Computed values

crystal & space group & theory & result \\
\hline
NpH₃CPO₅ & P1̄ & r2SCAN+rVV10 & sizes of spin moments (with spin-orbit coupling, Np) 0.69 μB \\
VS₄At & P1̄ & r2SCAN+rVV10 & sizes of spin moments (with spin-orbit coupling, V) 0.93 μB \\
Ti2InSn & P4/mmm & DFT-r2SCAN & sizes of spin moments (with spin-orbit coupling, Ti) 0.89 μB \\
Cm(CN₂)Cl & P2₁/m & DFT-r2SCAN & sizes of spin moments (with spin-orbit coupling, Cm) 6.36 μB \\